First-principles data

| Crystal | Space group | System | Functional | Remark | Result |
|---|---|---|---|---|---|
| tetragonal Hg2SiTe4 | I-42m | - | HLE16 | - | electron effective mass 0.17 m₀ |
| cubic Rb2SiH6 | Fm-3m | - | PBEsol | - | lowest ω_opt(Γ) (< 0 if imaginary) 87.59 cm-1; average ε∞ 3.111; orientationally averaged refractive index in the long-wavelength limit 1.764; birefringence n∥ − n⊥ relative to the optic axis 0.000 |
| NbMoN | P4/nmm | +2% biaxial strain in the (001) plane | MACE-MPA-0 (machine-learned potential) | - | lowest ω_opt(Γ) (< 0 if imaginary) 88.09 cm-1 |
| monoclinic CsH2N | Cm | (100) biaxial strain, ε = +1% | DD-PBE0 | - | calculated Eg 4.92 eV |
| trigonal MgAs2O6 | P-31m | - | SevenNet-0 (machine-learned potential) | without LO-TO splitting | top zone-centre optical mode 717 cm-1 |
| tetragonal Nb3IrRu2 | P4/mmm | - | HSE06 | - | elastic stiffness coefficient c33 428.6 GPa; elastic stiffness coefficient c44 73.49 GPa; ν_VRH 0.349; longitudinal sound speed in the polycrystalline material 5.660 km/s; aggregate shear-wave velocity VS 2.725 km/s; elastic Debye temperature θD 364.3 K |
| V5Ni | Cmmm | at 4.5 GPa | r2SCAN | - | mean atomic volume 12.4 Å3/atom |
| orthorhombic NbRuIrCo | Pmmm | (001) biaxial strain, ε = +1.6% | HSE06 | - | lowest ω_opt(Γ) (< 0 if imaginary) 141.9 cm-1 |